Simulation summary

HSEsol gives ordered Mg0.5Hg0.5S (P3m1, No. 156) a calculated band gap of 1.69 eV.

LDA gives SrAg2Sn2 (P4/nmm, No. 129) a calculated band gap of 0.00 eV.